First-principles data

We ran r2SCAN+rVV10 on BaSbO$_2$I (P4/nmm) and found that its net spin moment is 0.00 Bohr magnetons per atom.

When half-Heusler HfRhSb is calculated with r2SCAN+rVV10, the mass density is 10.99 g cm⁻³, the formation energy ΔE$_{cp}$ relative to the most competing phases is -279 meV/atom and the cohesive energy E$_c$ is 6.15 eV per atom.

When Cs$_2$S$_2$O$_6$ (P6$_3$mc) is calculated with r2SCAN meta-GGA, the mass density is 3.47 g cm⁻³, the formation energy ΔE$_{cp}$ relative to the most competing phases is 18 meV/atom and the cohesive energy E$_c$ is 4.22 eV per atom. Experiment gives Cs2S2O6 (hexagonal K1_2, P6322) a density of 3.49 g/cm³.

When double perovskite Cs$_2$NaTbCl$_6$ is calculated with r2SCAN+rVV10, the V/N is 30.3 Å3/atom.

We ran HSE06 hybrid DFT on DyCuS$_2$ (Pnma) (remark: 4f levels left out) and found that its theoretical minimum direct energy gap is 2.66 eV.

When Ba$_3$Re$_2$Os$_4$P$_6$ (I4/mmm) is calculated with r2SCAN meta-GGA, the V/N is 20.3 Å3/atom.

We ran PBEsol against the same mixture on Ag$_3$Te$_2$ (P4/nmm) (compare: mixture) and found that its energy above the competing phase assemblage at the GGA-PBEsol level is 65 meV/atom.

When the calculated SiH$_2$BrI structure is calculated with r2SCAN-D4, the E$_{lat}$ is 49.4 kJ mol⁻¹ and the volume occupied by one mole is 72.6 cm³/mol.

We ran r2SCAN+rVV10 on PbBiReO$_7$ (R$\bar{3}$) and found that its mass density is 7.34 g cm⁻³, its formation energy ΔE$_{cp}$ relative to the most competing phases is 87 meV/atom and its cohesive energy E$_c$ is 4.75 eV per atom.

We ran VASP (PBEsol with hybrid band edges) on SnO:Li ([Li] = 10^19.7 cm⁻³, growth temperature 250 °C, anion share 1) and found that its log10 p (cm^-3) is 19.61.

When GaSb doped to 10^19.95 cm⁻³ with zinc, grown at 700 °C in 10^−1 bar of hydrogen with the anion chemical potential a fraction 0.7 of the way from the anion-poor to the anion-rich limit, and subsequently annealed at 400 °C is calculated with our DFT code (r2SCAN), the log10 p (cm^-3) is 19.95, the log10(compensating charge concentration [cm^-3]) is 14.48 and the supersaturation of the dopant is -0.614 eV.

When the +0.5%-strained HO–Si(NH)–S–Si–OH dimer surface is calculated with VASP (PBE, initial state), the ΔE$_B$(O 1s) is 0.21 eV, the Si 2p chemical shift for the left atom is 0.66 eV and the ΔE$_B$(Si 2p) of the right atom is 0.83 eV.